Calculated properties

When HfZrN2 (P4/mmm) is calculated with PET-OMAD-S (machine-learned potential), the C44 is 106.2 GPa, the Poisson's ratio (Voigt–Reuss–Hill average) is 0.260, the longitudinal wave velocity of the polycrystalline aggregate is 6.483 km/s, the transverse acoustic velocity vT in polycrystalline form is 3.691 km/s and the elastic Debye temperature θD is 540.0 K. We ran SevenNet-0+D3(BJ) (machine-learned potential) on trigonal Cu4InGa3O8 (P-3m1) and found that its C44 is 12.88 GPa. We ran MACE-MPA-0 (machine-learned potential) on trigonal HfNbCrN3 (P3m1) and found that its C44 is 132.2 GPa, its Poisson's ratio (Voigt–Reuss–Hill average) is 0.319, its longitudinal wave velocity of the polycrystalline aggregate is 6.469 km/s, its transverse acoustic velocity vT in polycrystalline form is 3.338 km/s and its elastic Debye temperature θD is 512.2 K. When rhombohedral ZnGePAs (R3m) is calculated with SevenNet-0 (machine-learned potential), the C44 is 15.72 GPa. When PdNiBi2 (P-3m1) is calculated with MACE-MPA-0 (machine-learned potential), the C44 is 42.15 GPa. When cubic Ni2AuSn (Fm-3m) is calculated with GGA-PBEsol, the C44 is 75.37 GPa. We ran PET-OMat-S (machine-learned potential) on trigonal AuCuSn2 (P3m1) and found that its C44 is 28.92 GPa and its Poisson's ratio (Voigt–Reuss–Hill average) is 0.350. When WC-type ZrTe is calculated with PET-MAD-S 1.6 (machine-learned potential), the C44 is 85.75 GPa. When trigonal ordered HgS0.5Se0.5 (P3m1) is calculated with GGA-PBEsol (remark: doubtful), the C44 is 12.12 GPa, the Poisson's ratio (Voigt–Reuss–Hill average) is 0.381, the longitudinal wave velocity of the polycrystalline aggregate is 3.063 km/s, the transverse acoustic velocity vT in polycrystalline form is 1.344 km/s and the elastic Debye temperature θD is 150.1 K. We ran SevenNet-l3i5+D3(BJ) (machine-learned potential) on InGa5Al2Se8 (P3m1) and found that its C44 is 6.48 GPa and its Poisson's ratio (Voigt–Reuss–Hill average) is 0.311. We ran PET-OMat-S (machine-learned potential) on LiFe6Si4 (R-3m) and found that its C44 is 56.01 GPa and its Γ-point frequency of the computational cell's topmost phonon branch is 495.4 cm^-1. When rhombohedral Hf2Zr2C3 (R3m) is calculated with PET-MAD-S 1.6 (machine-learned potential), the C44 is 58.42 GPa. When CrSi2-type TaGe2 is calculated with PET-MAD-S 1.6 (machine-learned potential), the C44 is 112.9 GPa. We ran PET-OMAD-S (machine-learned potential) on trigonal PdPtTe2 (P-3m1) and found that its C44 is 20.94 GPa, its Poisson's ratio (Voigt–Reuss–Hill average) is 0.405, its longitudinal wave velocity of the polycrystalline aggregate is 3.679 km/s, its transverse acoustic velocity vT in polycrystalline form is 1.468 km/s and its elastic Debye temperature θD is 178.4 K. We ran MACE-MPA-0 (machine-learned potential) on HfZrSiGeO8 (I-4) and found that its C44 is 72.29 GPa, its Γ-point frequency of the computational cell's topmost phonon branch is 791.7 cm^-1, its formation energy referenced to the I-4 phases of HfZrGe2O8 and HfZrSi2O8 is 3.327 meV atom⁻¹, its Poisson's ratio (Voigt–Reuss–Hill average) is 0.317, its longitudinal wave velocity of the polycrystalline aggregate is 7.144 km/s and its transverse acoustic velocity vT in polycrystalline form is 3.701 km/s. We ran MACE-MPA-0 (machine-learned potential) on rhombohedral NbW4 (R-3m) and found that its C44 is 151.6 GPa.